Crystal	Space group	Functional	Remark	Mixing enthalpy with respect to F-43m CdTe and F-43m CdO [meV atom⁻¹]
Cd2OTe	P-4m2	DFT (r2SCAN)	doubtful: the cell and its end members may not have kept one structure	178.4